Simulation summary

Crystal, System, Theory, Remark, ¹⁷O QCC (C_Q) [MHz], EFG asymmetry parameter η
amorphous InGaZnO₄, "O atom (bonded to 1 In, 2 Ga and 1 Zn; 3.04 Å from the defect) at interstitial H (charge -1; as a hydroxyl; nearest metals Zn at 2.5 Å, Zn at 2.6 Å, In at 2.6 Å, In at 2.8 Å and Ga at 2.9 Å)", r²SCAN, "such values missed their lab check; a learned potential made the glass; metals trap two of the electrons, and in HSE06 such forms are almost never as stable as charge +1; includes a lasting rearrangement of the glass", 2.86, 0.77